Simulation summary

CH₃ on Si-terminated NbSi₂(101̄2) with 16.9 Nb atoms per nm² preadsorbed, cell cross-section 1.53 nm^2 | rev-vdW-DF2 (remark: the surface itself rearranges; the layer rearranges into a lower form than its reference; an adsorbed state may be short-lived; the layer is metastable) | q_ads (Bader): -0.63 e | work function shift upon adsorption: -0.09 eV | highest harmonic vibrational frequency of the adsorbate: 2964 cm^-1
NH3 adsorbed on Ir(111) precovered with 9.7 O per nm², 1.03 nm² cell | rev-vdW-DF2 (remark: the layer rearranges into a higher form than its reference, and a lower one may exist; the search may have missed a lower arrangement of the layer) | q_ads (Bader): 0.28 e | work function shift upon adsorption: -0.93 eV | highest harmonic vibrational frequency of the adsorbate: 3396 cm^-1